First-principles data

According to DFT-r2SCAN, GaPSZn (space group Pmn21) has an enthalpy of formation of -0.73 eV/atom.
At the DFT-r2SCAN level, LiO8Pa3 (space group I4/mmm) shows an enthalpy of formation of -3.70 eV/atom.
According to HSE06+D3, IrSe12W3Y (space group R3) has an enthalpy of formation of -0.35 eV/atom.
At the DFT-r2SCAN level, Sr2Cu3TaO6 (space group P63/mcm) shows an enthalpy of formation of -2.19 eV/atom.
At the DFT-r2SCAN level, Hf2NPb (space group P63/mmc) shows an enthalpy of formation of -0.94 eV/atom.
According to DFT-r2SCAN, CrNaO4Ti (space group P21/c) has an enthalpy of formation of -2.76 eV/atom.
According to DFT-r2SCAN, Cd7Pt3 (space group R3) has an enthalpy of formation of -0.26 eV/atom.
At the DFT-r2SCAN level, O6Sc3Y (space group Ia-3) shows an enthalpy of formation of -3.83 eV/atom.
At the DFT-r2SCAN level, BBi18CIn4Zr30 (space group Pmc21) shows an enthalpy of formation of -0.49 eV/atom.
At the r2SCAN+rVV10 level, NaCuReCl6 (space group P21) shows an enthalpy of formation of -1.13 eV/atom.
According to DFT-r2SCAN, GaVZn2 (space group P4/mmm) has an enthalpy of formation of -0.18 eV/atom.
According to DFT-r2SCAN, Pt3TiY3Zr (space group P-31m) has an enthalpy of formation of -1.00 eV/atom.
At the r2SCAN+rVV10 level, AgF16Ga15O16 (space group P2) shows an enthalpy of formation of -2.34 eV/atom.
At the HSE06+D3 level, CaIn2Se2Te2 (space group R-3m) shows an enthalpy of formation of -0.96 eV/atom.
At the DFT-HSE06 level, Zn8In7AlS16Cl8 (space group P2) shows an enthalpy of formation of -0.96 eV/atom.
At the DFT-r2SCAN level, HfO3Tl2 (space group P21/m) shows an enthalpy of formation of -2.17 eV/atom.
At the DFT-r2SCAN level, Pt2Ga3Al (space group Pn-3m) shows an enthalpy of formation of -0.71 eV/atom.
According to DFT-r2SCAN, NaZr6Co2Ni2As7 (space group P-6m2) has an enthalpy of formation of -0.91 eV/atom.
According to DFT-r2SCAN, CeO3Rb2 (space group C2/m) has an enthalpy of formation of -2.56 eV/atom.
According to r2SCAN+rVV10, Al3CaO16RbSi5 (space group P3) has an enthalpy of formation of -3.14 eV/atom.
According to DFT-r2SCAN, AlPt4Y (space group I4/mmm) has an enthalpy of formation of -1.12 eV/atom.
According to DFT-r2SCAN, Mo2O3 (space group Pbcn) has an enthalpy of formation of -1.78 eV/atom.
At the DFT-r2SCAN level, C7Ir2PtW8 (space group P-6m2) shows an enthalpy of formation of -0.16 eV/atom.
At the PBE0 level, O3RbSb (space group R-3) shows an enthalpy of formation of -1.59 eV/atom.